Computed values

When tetragonal TiRhCu₂Ni₂ intermetallic (space group P4̄m2) (2/2 superlattice) is calculated with PET-OMat-S (machine-learned potential), the volume per atom is 12.4 Å^3/atom. When tetragonal ordered TaZrInAl₀.₅Ga₀.₅ (space group P4mm) (2/2 superlattice) is calculated with r2SCAN (remark: doubtful: differences from other cells or methods may come from unequal k-meshes, smearings or other settings), the density of states within about 0.4 eV of the Fermi energy is 0.421 states/eV per atom. We ran HSE06 on tetragonal CrFeIr₆ intermetallic (space group P4/mmm) (1/1 superlattice) and found that its net magnetization is 0.61 μ_B/atom. When tetragonal Cr₂Mn₃Al intermetallic (space group P4/mmm) is calculated with r2SCAN, the density of states within about 0.4 eV of the Fermi energy is 0.661 states/eV per atom.